DFT-r2SCAN gives MgAl2O4 (magnesium aluminate) (I4_1/amd, tetragonal) a B0 of 192 GPa. Measurements on MgAl2O4 (spinel, Fd-3m) find a bulk modulus of 196 GPa.

DFT-r2SCAN predicts that a neutral Se vacancy in K3LiMo3Se5 (P-1) has a total magnetic moment difference (cell with one vacancy minus perfect cell) of 0.00 μ_B.

r2SCAN+rVV10 predicts that SnGeSi2 (I-42d) has an atomic volume of 23.9 Å³ per atom.

PBE0 predicts that Hg3(BO3)2 (R-3c) has an Eg (PBE0) of 4.81 eV.

r2SCAN+U predicts that Ni8La16O33 (P-4, tetragonal) has a ρ_calc of 6.99 g/cc, an energy relative to the most stable decomposition products of 15 meV per atom and a density of states at the Fermi level of 0.04 per eV per atom.

DFT-HSE06 predicts that Mg2PBr (R-3m, rhombohedral) has a theoretical smallest valence-to-conduction band separation at the same k-point of 2.24 eV and a theoretical SOC-corrected band gap of 1.83 eV.

r2SCAN+rVV10 predicts that AgK12Rb12O6Cl11 (C2, monoclinic) has a magnetic moment of 0.00 μ_B/atom.

HSEsol predicts that Mg27Cd8PoTe36 (Pm) has a magnetic moment of 0.00 μ_B/atom.

DFT-r2SCAN predicts that Ti2Sc2O7 (C2/m, monoclinic) has a G of 52 GPa and a Young's modulus of 139 GPa.

DFT-r2SCAN gives the (001) face of Pb2Si2O7 (C2, monoclinic) an E_surf of 0.91 J/m2.

DFT-r2SCAN predicts that the (010) face of OsMoWB (Cmc2_1, orthorhombic) has a work function Φ of 5.03 eV.

DFT-r2SCAN gives Hf9ScN12 (C2/m, monoclinic) a ΔHf of -1.91 eV per atom.